Calculated properties

Task: estimate the HSE06 on r2SCAN+rVV10 geometries result for non-polar orthorhombic (Pbcn) Hf0.75Zr0.25O2 with uncompensated vacancies on 3.12% of the O sites (zero external stress, random alloy modelled by one Hf<sub>24</sub>Zr<sub>8</sub>O<sub>62</sub> SQS) (remark: not checked against measurements).
Answer: highest filled level relative to the polar Pca21 phase's (aligned at the anions) 0.28 eV and lowest empty level relative to the polar Pca21 phase's (aligned at the anions) -0.14 eV

Q: What does r2SCAN ΔSCF on r2SCAN+rVV10 geometries give for a Mo atom (in ClMoO2; bonded to 2 O and Cl, and to 3 O of the surface) of the adsorbed product of the step O-H* + MoO2Cl2 → O-MoO2Cl* + HCl on hydroxylated MgO(111) surface with 13.1 bridging OH groups per nm² (1.09 nm⁻² coverage) (remark: its lab check passed, but had no case like this; its calibration, in a metal, may not carry over; the product may have lower forms; less sure, as electrons probably drifted into a level that the hole pulls down; functionals disagree widely; less sure for a transition metal in a compound)?
A: The core-level Mo 3d5/2 binding energy (from the vacuum level of the adsorbate-free surface, calibrated to one measured line) is 234.85 eV.

Q: What does PBEsol give for Cu at the coincidence interface of Mo(110) with Ti-terminated TiN(111) (one solute atom per 0.98 nm², matched at 14:13 surface cells, rotated by 0.8°, TiN strained by 0.2% and -2.7%) (remark: the same calculation in r2SCAN missed its lab check; an idealized interface, with no sites tried inside the TiN)?
A: The Rice-Wang change in the work of separation per solute atom (negative if embrittling) (solute on the TiN fracture surface) is -0.41 eV.

Task: estimate the r2SCAN result for a freestanding 1.1 nm thick membrane with (111) surface orientation, made of rhodium (Fm-3m, No. 225) (number of atomic layers N = 5) (remark: this method missed its lab check on elements' work functions; magnetic here, unlike the bulk, perhaps spuriously).
Answer: work function 5.18 eV

Q: What does transition-state theory on r2SCAN+rVV10 with PBEsol's prefactor give for an isolated nickel adatom on a two-layer pseudomorphic nickel film on the (100) surface of copper (remark: not checked against measurements; the added element's arrangement is assumed; the prefactor is assumed, and may be tenfold off)?
A: The rate per path of exchange with a surface atom (25 °C) is 0.0068 s⁻¹, the rate per path of exchange with a surface atom (100 °C) is 6.1 s⁻¹, the rate per path of exchange with a surface atom (250 °C) is 14000 s⁻¹ and the rate per path of exchange with a surface atom (400 °C) is 1.1e+06 s⁻¹.

Q: What does PBE0-D3(BJ) give for the gas-phase reaction ZnCl(dmae) → ZnCl + dmae (dmae: 2-dimethylaminoethoxo) (remark: not checked against measurements)?
A: The bond dissociation enthalpy at 298 K is 382.8 kJ/mol and the reaction entropy at 298 K and 1 bar is 181 J/(mol K).

Task: estimate the r2SCAN result for a Zn atom (bonded to 4 O; 2.41 Å from the defect) at an O vacancy holding one H (charge -1; as H on metal; the missing O was bonded to 4 Zn; nearest metals Zn at 1.3 Å, Zn at 1.7 Å, Zn at 1.7 Å, Zn at 2.8 Å and In at 3.3 Å) in non-crystalline In-Zn oxide of metal composition In:Zn = 1:3 (remark: such values missed their lab check; a learned potential made the glass; it may ionize in a larger cell; metals trap two of the electrons, and in HSE06 such forms are almost never as stable as charge +1; includes a lasting rearrangement of the glass).
Answer: quadrupole coupling C_Q of ⁶⁷Zn 31.0 MHz and field-gradient asymmetry η 0.27

Q: What does RPBE//rev-vdW-DF2 give for CH3C(C)CH adsorbed on Al-terminated Al3Ti(110) (remark: the same calculation in rev-vdW-DF2 missed its lab check)?
A: The formation energy (against CH4(g) and H2(g)) is 5.25 eV.

Q: What does transition-state theory on r2SCAN-D4//PBE0-D3(BJ) give for the gas-phase reaction BH2(OSiMe3) → BH + SiMe3(OH) (remark: not checked against measurements; the saddle lies below the separated products; the program warned about an electronic state)?
A: The log10 of the high-pressure rate constant in s⁻¹ (200 °C) is -38.9, the log10 of the high-pressure rate constant in s⁻¹ (300 °C) is -29.0 and the log10 of the high-pressure rate constant in s⁻¹ (400 °C) is -22.1.

Task: estimate the detailed balance with unit sticking on rev-vdW-DF2 result for HI adsorbed on the Al-terminated RuAl(100) surface (remark: this method missed its lab check on binding energies).
Answer: log10 of the desorption rate constant in s⁻¹ (200 °C) 11.1, log10 of the desorption rate constant in s⁻¹ (300 °C) 11.6 and log10 of the desorption rate constant in s⁻¹ (400 °C) 12.0

Task: estimate the transition-state theory on HSE06-D3(BJ)//r2SCAN+rVV10 result for p-toluidine adsorbed on methylated a-SiO<sub>2</sub> slab modeling SiOCH, bearing 2.8 Si-CH<sub>3</sub> groups and 1.4 OH groups per nm² (1.45 nm² periodic slab, gas held at 10 Pa) (remark: not checked against measurements; one patch of a glass that a learned potential made; the slab may have a lower form).
Answer: log10 of the equilibrium fractional coverage by the intact molecule, ignoring reactions (250 °C) -3.9

Q: What does ωB97M-V//ωB97X-D3(BJ) give for the gas-phase DEA reaction CoF(CO) + e⁻ → Co(CO) + F⁻ (remark: not checked against measurements; spin-contaminated)?
A: The thermochemical threshold energy at 0 K is 2.19 eV.